First-principles data

compound; symmetry; theory; electron effective mass [m_0]
Ag1 Au1 Ba1 S2; Cmme; r²SCAN; 0.53
Cr4 O13 Si4; P-1; r2SCAN+U; 7.50
Cl4 Cs2 I2 Pd1; I4/mmm; r2SCAN+rVV10; 0.21
Ca2 Na1 O6 Re1; P21/c; r²SCAN; 1.90
Cu1 Sc1 Se3 Sr1; Cmcm; r²SCAN; 0.78
As3 Na1 Si3; Pbam; r²SCAN; 0.59
Li4 O5 Pu1; I4/m; r²SCAN; 7.60
alpha-copper(II) hypophosphite; -; r2SCAN+rVV10; 9.10
Tb7FeI12; R-3; r2SCAN+rVV10; 1.90
BaCu3GaS4; P3221; r²SCAN; 0.20
As1 Ge3 Na1 P2; Pmc21; r²SCAN; 0.45
BaSrNH; R3m; r²SCAN; 1.30
Cl6 Sn1 Th1; P-31c; r2SCAN+rVV10; 4.50
Ag1 Cl6 Cs2 H1; P42/mnm; r2SCAN+rVV10; 1.70
Ag2 F8 Ti1; P-3m1; r²SCAN; 1.10
Ge1 Rb2 Te4 U1; P2/m; r2SCAN+rVV10; 6.40
Cd1 Cl9 Cu7 K1 O8 Se2; C2/m; r²SCAN; 5.90
Pb2 Rb2 S1 Te2; C2/m; r2SCAN+rVV10; 0.61
C14H16N2OPd; P-1; r2SCAN+rVV10; 14.00
ordered Rb0.5Li0.5AgTe; C2/m; r2SCAN+rVV10; 0.28
Ba2 Cr1 S6 U1; C2/m; r²SCAN; 2.30
Ba2 O5 Y2; P4/mmm; r²SCAN; 0.73
As1 Cs2 Li1 S4; Cmc21; r2SCAN+rVV10; 1.00
Mg2 S3 Zn1; Cc; r²SCAN; 0.27